Calculated properties

r²SCAN+SOC predicts that YScPt4Al2 (P-6m2) has an average DOS within approximately ±0.4 eV of the Fermi level of 0.467 states/eV per atom.
v2-sregTM predicts that a Ga atom occupying a Ge lattice site (site 1 of 3) in MnFe6Ge6 (P6/mmm) (16.7% Ga) has an average DOS within approximately ±0.4 eV of the Fermi level of 0.587 states/eV per atom, a DOS spin polarization near EF of -25.16 %, a total spin moment ms of the cell of 14.57 Bohr magnetons and a maximum atom-resolved spin moment of 3.672 Bohr magnetons.
r2SCAN predicts that Nb3B4(100) (Immm) (4.7 Å film) has an average nearest-neighbour interatomic distance of 2.028 Å, a vertical distance between the film's topmost and bottommost nuclei of 3.038 Å and a minimum distance between any two atoms of 1.752 Å.
vdW-DF2 predicts that Sn substituting for Pt in orthorhombic PtSi (Pnma) (1 in 16) has an average DOS within approximately ±0.4 eV of the Fermi level of 0.302 states/eV per atom.